First-principles data

crystal & symmetry & system & functional & remark & result & expt. \\
\hline
UPS & P4/nmm & neutral P vacancy (VP), supercell size: 24 atoms & LDA & doubtful & net spin moment of the cell 15.77 μB & - \\
HfZrVS$_6$ & P312 & two-dimensional crystal, 1 monolayer & LDA & - & magnetic moment 0.11 μB/atom & - \\
ordered Al$_{0.75}$Ga$_{0.25}$As & P$\bar{4}$3m & - & LDA & - & calculated band gap 1.07 eV & Al0.75Ga0.25As (alloy, F-43m): band gap 2.0 eV (300 K, indirect, Schottky barrier photoresponse) \\
Mg$_3$VRh$_4$ & R$\bar{3}$m & substitutional Au impurity at the Rh site (Au$_\text{Rh}$) (next to 7 Mg, 6 Rh and 1 V), 1 out of 16 & r2SCAN & - & lattice constant a 4.343 Å; lattice constant c 21.20 Å; mean distance from the doped site to its 14 nearest neighbours 2.881 Å; change in volume per atom 0.909 % & - \\
Tl$_2$SeI$_4$ & I4/mmm & - & PBEsol & - & elastic constant C13 7.63 GPa; elastic constant C33 21.67 GPa; elastic constant C44 6.13 GPa; Poisson's ratio (Hill average) 0.280; longitudinal speed of sound in a polycrystal 1.985 km/s; transverse speed of sound in a polycrystal 1.097 km/s & - \\
Cd$_5$ZnSe$_5$Te & Pmm2 & substitutional Tl impurity at the Cd site (TlCd) (site 5 of 5), 1 out of 10 & WC & doubtful: it includes the strain energy of another functional's geometry & substitution energy 0.85 eV & - \\
Ca$_3$Mg$_2$Al(110) & P4/mmm & 10.8 Å slab & r2SCAN+rVV10 & doubtful: it includes the strain energy of another functional's geometry & surface energy 0.76 J/m2 & - \\
ordered W$_{0.6875}$Mo$_{0.3125}$ & Pm & neutral W vacancy (VW) (site 1 of 8), supercell size: 32 atoms & BEEF-vdW & - & density of states within about 0.4 eV of the Fermi level 0.523 states/eV per atom & - \\
Ta$_2$NbVO$_{10}$ & Amm2 & neutral O vacancy (Vac$_\text{O}$) (site 2 of 6), supercell size: 28 atoms & HSE06 & - & calculated widest gap near the Fermi level 2.773 eV; calculated gap between filled and empty levels 2.773 eV; net spin moment of the cell 2 μB; largest spin moment on one atom 0.786 μB & - \\
Co2Ga2Ge & P-3m1 & Tl substituting for Ga, 1 in 12 & PBEsol & - & substitution energy 1.67 eV & - \\
MgSc$_4$PdCu$_2$(11$\bar{2}$0) & R$\bar{3}$m & 7.0 Å slab & HSE12s & - & calculated band gap 0.00 eV & - \\
RuPtO$_4$ & P2$_1$/c & - & r2SCAN & - & lattice constant a 5.502 Å; lattice constant b 4.495 Å; lattice constant c 5.505 Å; density 9.373 g/cm³; mean distance to the nearest neighbour 1.952 Å; β of the conventional cell 110.4 ° & - \\
ordered Fe$_2$CoSn$_{0.5}$Si$_{0.5}$ & P$\bar{4}$m2 & substitutional Mn impurity at the Fe site (MnFe) (13-fold site), 1 out of 16 & r2SCAN & - & lattice constant a 4.067 Å; lattice constant c 5.887 Å; mean distance from the doped site to its 13 nearest neighbours 2.654 Å; change in volume per atom 0.699 % & - \\
ordered Hg$_{0.25}$Zn$_{0.75}$Se$_{0.25}$Te$_{0.75}$ & Amm2 & neutral Te vacancy (VTe) (next to 1 Hg and 3 Zn), supercell size: 32 atoms & HISS & - & calculated widest gap near the Fermi level 1.457 eV; calculated gap between filled and empty levels 1.457 eV & - \\
Na$_2$TiF$_6$ & P$\bar{3}$1m & substitutional S impurity at the F site (SF), 1 out of 18 & HSE06 & - & lattice constant a 5.533 Å; lattice constant c 4.754 Å; mean distance from the doped site to its nearest neighbour 2.374 Å; change in volume per atom 6.587 % & - \\
Ba2RaAl3Si3H3 & R3 & - & PET-MAD-S 1.6 (machine-learned potential) & - & bulk modulus 49 GPa & - \\